Computed values

HSE06 predicts that a (110) film of Sc2HfGa (thickness t ≈ 9 Å (ordered-cell indices), In substitution at the outermost Ga sites) has a calculated band gap of 0.00 eV.
BEEF-vdW predicts that BaMgF4(0 1 0) [Cmc21, No. 36] (7.3 Å thick film) has a valence band maximum below the vacuum level of 8.43 eV.
PBEsol gives V5Ir(0 1 0) [Cmmm, No. 65] (12.5 Å thick film) an average DOS within approximately ±0.2 eV of the Fermi level of 1.039 states/eV per atom.
PBEsol predicts that the (001) surface of Fe2Pt4Pd3 [C2/m] (15.4 Å film) has an average DOS within approximately ±0.2 eV of the Fermi level of 1.008 states/eV per atom and a near-EF spin polarization of -25.84 %.
r²SCAN gives Fe7Co2(0001) [P-3m1, No. 164] (14.6 Å thick film) a magnetic moment of 2.53 μB per atom.
MACE-MPA-0 (machine-learned potential) gives Np2AsP [P4/mmm, No. 123] a K0 of 111 GPa.
HSE06 gives MoPd3(11-20) [R-3m, No. 166] (8.2 Å thick film) an average DOS within approximately ±0.2 eV of the Fermi level of 0.630 states/eV per atom.
optB88-vdW gives a substitutional indium impurity at the antimony site (In_Sb) in Sr2PtNSb [P4/mmm, No. 123] (1 in every 6 substituted) an average DOS within approximately ±0.4 eV of the Fermi level of 0.339 states/eV per atom.
r²SCAN gives the (010) surface of CrGa2Sb2 [Ibam] (17.5 Å film) a magnetic moment of 0.41 μB per atom.
PBEsol predicts that Ir4YBiO12 [C2/m, No. 12] has a magnetic moment of 0.20 μB per atom.
HISS gives TiWMn4 [F-43m, No. 216] an average DOS within approximately ±0.4 eV of the Fermi level of 0.673 states/eV per atom.
HISS predicts that a substitutional zirconium impurity at the niobium site (Zr_Nb) (site 2 of 5) in TiNb5Al2C4 [P3m1, No. 156] (1 in every 20 substituted) has an average DOS within approximately ±0.4 eV of the Fermi level of 0.251 states/eV per atom.